DFT results

When the aqueous conversion of [Hf(C6H5O2)(OH)(H2O)5]²⁺ (dodecahedral, singlet, ligand bound by 1 phenolic O and 1 phenolic OH, protonated at coordinated phenolic O) to [Hf(C6H4O2)(H2O)6]²⁺ (dodecahedral, singlet, ligand bound by 2 phenolic O) (balanced by liquid water; ligand, in any protonation state: catecholate) is calculated with PBE0-D3(BJ)/SMD//B3LYP-D4 with no outer waters (remark: not checked against measurements), the change in standard Gibbs free energy at 25 °C is -11.8 kJ/mol.
We ran PBEsol on r2SCAN geometries on a recoiling Ge atom in Ge [Fd-3m] (bonded to 4 Ge, 144-atom cell at 0 K, kicked about 3° off [100], 52° from pointing at a bonded neighbour, on a line that passes 1.9 Å from the Ge atom 1.5 Å ahead, one trajectory after a recoil of 17.2 eV) (remark: not checked against measurements) and found that its stored energy of the relaxed damage is 4.66 eV.